Calculated properties

CoPtNi2Ge2 in No. 99; SCAN+rVV10 (remark: doubtful: a missing or small moment may come from starting with too little spin, or none); density of states within about 0.2 eV of the Fermi level 0.710 states/eV per atom
ordered MgSn0.5Si0.5N2 in No. 82, biaxial ε∥ = -1.5%, (001) plane; vdW-DF2; volume 12.7 Å³/atom